Simulation summary

At the r2SCAN+D3 level, a-Ga0.09Si0.06Te0.578Se0.272 (remark: a learned potential made the glass) shows an energy of formation of -0.104 eV/atom.
According to DFT-HSE06, Ti on Si's site in amorphous Na2Si2O5 (mean over sites) (remark: this method missed its lab check; a learned potential made the glass; HSE06 spreads holes too much in silica; only 1 of 6 sites gave a value) has a vertical (Franck–Condon) +1 → 0 transition level above the VBM of 2.93 eV and an E_C − E_t, vertical transition +1 → 0 of 2.33 eV.
At the DFT-HSE06 level, a Pb_Si center in amorphous silicon-nitrogen (42.9 at.% Si and 57.1 at.% N) (remark: this method missed its lab check in oxides; a learned potential made the glass) shows a std. dev. over sites, vertical level vs. VBM, -1 → -2 of 0.28 eV.
At the DFT-r2SCAN level, a B_i center in a-Nb–O (28.6 at.% Nb and 71.4 at.% O) (site-averaged, E_F at the VBM, referenced to α-rhombohedral B) (remark: the same calculation in HSE06 failed its lab check; a learned potential made the glass) shows a formation energy in charge state +3 of -9.27 eV, a formation energy in charge state +2 of -6.12 eV and a formation energy in charge state +1 of -3.20 eV.
According to DFT-r2SCAN, Fe0.85P0.15 amorphous alloy (remark: a learned potential made the glass) has a mass density (ρ) of 7.23 g/cc.
At the r2SCAN+rVV10 level, amorphous Hf48Si25Zr17Al10 oxide (remark: a learned potential made the glass) shows a harmonic c_V at 500 K of 0.445 J/(g K) and a harmonic c_V at 600 K of 0.464 J/(g K).
At the r2SCAN+rVV10 level, a-Ti0.5Zr0.5O2 (remark: a learned potential made the glass) shows a mass density (ρ) of 4.792 g/cc, a Young's modulus of 131.861 GPa, an avg. CN of cations of 6.137, a mean bond length of 2.046 Å and a formation energy E_f of -3.484 eV/atom.
At the r2SCAN with HSE06's shift level, a-Al0.54La0.39Ta0.07O1.57 (remark: a learned potential made the glass) shows a calculated Tauc band gap of 5.506 eV and a refractive index at 633 nm of 1.872.
According to r2SCAN with HSE06's shift, a-Zr0.51Nb0.49O2.245 (remark: a learned potential made the glass) has a calculated Tauc band gap of 4.315 eV and a refractive index at 633 nm of 2.210.
At the r2SCAN+rVV10 level, a-Ti0.65Ga0.13La0.12Hf0.1O1.875 (remark: a learned potential made the glass) shows a mass density (ρ) of 5.101 g/cc, a Young's modulus of 123.438 GPa, an avg. CN of cations of 5.883, a mean bond length of 2.052 Å and a formation energy E_f of -3.281 eV/atom.
According to r2SCAN+rVV10, a-Si0.76Ga0.24O1.88 (remark: a learned potential made the glass) has an electronic dielectric constant of 2.33 and an ε(0) of 4.94.
At the r2SCAN+rVV10 level, a-Ge–Si–Te (25 at.% Ge, 25 at.% Si and 50 at.% Te) (remark: a learned potential made the glass) shows a mass density (ρ) of 4.74 g/cc.
According to DFT-r2SCAN, amorphous Ni48B29P23 (remark: a learned potential made the glass) has a harmonic c_V at 500 K of 0.594 J/(g K) and a harmonic c_V at 600 K of 0.609 J/(g K).
At the DFT-r2SCAN level, Zr0.69W0.19B0.07P0.05 amorphous alloy (remark: a learned potential made the glass; this method failed its lab check) shows a thermal conductivity k at 300 K of 4.98 W m-1 K-1, an electronic thermal conductivity at 300 K of 4.47 W m-1 K-1 and a κ_L(300 K) of 0.51 W m-1 K-1.
According to r2SCAN+rVV10, a-La0.44Ta0.25Si0.21Hf0.1O1.905 (remark: a learned potential made the glass) has a harmonic c_V at 500 K of 0.397 J/(g K) and a harmonic c_V at 600 K of 0.412 J/(g K).
According to r2SCAN with HSE06's shift, a-Ti0.55Ge0.37Al0.08O1.96 (remark: a learned potential made the glass) has a calculated Tauc band gap of 4.239 eV and a refractive index at 633 nm of 2.058.
At the r2SCAN+rVV10 level, a-Al0.66Ta0.21Hf0.13O1.775 (remark: a learned potential made the glass; this method failed its lab check; its conductivities tend to be low) shows an Allen–Feldman thermal conductivity κ_AF at T = 100 K of 0.380 W m-1 K-1, an Allen–Feldman thermal conductivity κ_AF at T = 150 K of 0.586 W m-1 K-1, an Allen–Feldman thermal conductivity κ_AF at T = 200 K of 0.752 W m-1 K-1, an Allen–Feldman thermal conductivity κ_AF at T = 250 K of 0.879 W m-1 K-1, an Allen–Feldman thermal conductivity κ_AF at T = 400 K of 1.10 W m-1 K-1 and an Allen–Feldman thermal conductivity κ_AF at T = 500 K of 1.17 W m-1 K-1.
At the r2SCAN+rVV10 level, amorphous As24Sb7Se69 (remark: a learned potential made the glass) shows a harmonic c_V at 500 K of 0.303 J/(g K) and a harmonic c_V at 600 K of 0.304 J/(g K).
At the r2SCAN+rVV10 level, amorphous In58Si25Mg17 oxide (remark: a learned potential made the glass) shows an average Born dynamical charge of indium of 3.22 e, an average Born dynamical charge of magnesium of 2.09 e, an average Born dynamical charge of oxygen of -1.95 e and an average Born dynamical charge of silicon of 3.18 e.
At the DFT-r2SCAN level, La–Ti amorphous alloy (50 at.% La and 50 at.% Ti) (remark: a learned potential made the glass; the alloy has partly unmixed; not converged) shows a thermopower at 300 K of 1.2 μV K⁻¹.
At the r2SCAN with HSE06's shift level, a-La0.46Hf0.37Zr0.17O1.77 (remark: a learned potential made the glass) shows a calculated Tauc band gap of 5.326 eV and a refractive index at 633 nm of 2.084.
According to r2SCAN+rVV10, a-Hf0.7Ta0.3O2.15 (remark: a learned potential made the glass; this method failed its lab check; its conductivities tend to be low) has an Allen–Feldman thermal conductivity κ_AF at T = 100 K of 0.394 W m-1 K-1, an Allen–Feldman thermal conductivity κ_AF at T = 150 K of 0.540 W m-1 K-1, an Allen–Feldman thermal conductivity κ_AF at T = 200 K of 0.652 W m-1 K-1, an Allen–Feldman thermal conductivity κ_AF at T = 250 K of 0.735 W m-1 K-1, an Allen–Feldman thermal conductivity κ_AF at T = 400 K of 0.874 W m-1 K-1 and an Allen–Feldman thermal conductivity κ_AF at T = 500 K of 0.919 W m-1 K-1.
At the DFT-HSE06 level, a Ru_i center in a-Hf–Si–O (16.7 at.% Hf, 16.7 at.% Si and 66.7 at.% O) (remark: this method missed its lab check; a learned potential made the glass) shows a std. dev. over sites, vertical level vs. VBM, +3 → +2 of 0.40 eV, a std. dev. over sites, vertical level vs. VBM, +2 → +1 of 0.32 eV, a std. dev. over sites, vertical level vs. VBM, +1 → +2 of 0.40 eV, a std. dev. over sites, vertical level vs. VBM, +1 → 0 of 0.50 eV and a std. dev. over sites, vertical level vs. VBM, 0 → +1 of 0.43 eV.
According to r2SCAN+rVV10, a-Ta0.5Ti0.32Bi0.18O2.16 (remark: a learned potential made the glass) has a harmonic c_V at 500 K of 0.392 J/(g K) and a harmonic c_V at 600 K of 0.406 J/(g K).